{"formula": "SiH2I2(ad) → SiHI2(ad) + H(ad) on Co/Si-terminated CoSi(100) precovered with 13.7 × 10¹⁴ Si atoms/cm²", "case": "1.17 nm² cell", "xc": "rev-vdW-DF2", "Si-H distance in the transition state (breaking bond) [Å]": 1.58, "magnitude of the transition state's imaginary frequency (rigid slab) [cm-1]": 192, "net Bader charge on the adsorbate in the transition state [e]": -0.23, "zero-point correction to the forward barrier [eV]": -0.06}
{"formula": "SiH3N(CH3)2* dissociation into SiH2N(CH3)2* and H* on Si-terminated Mo3Si(110) with 14.8 preadsorbed F atoms per nm²", "case": "1.35 nm² cell", "xc": "rev-vdW-DF2", "remark": "the surface itself rearranges; counts from the reactant's rearranged layer; the top may be too high, as its layer is in a higher form than the reactant's; may include a further rebuilding of the surface; the saddle is mainly another motion than the bond's breaking", "Si-H distance in the transition state (breaking bond) [Å]": 2.75, "magnitude of the transition state's imaginary frequency (rigid slab) [cm-1]": 34, "net Bader charge on the adsorbate in the transition state [e]": -0.03, "zero-point correction to the forward barrier [eV]": -0.01}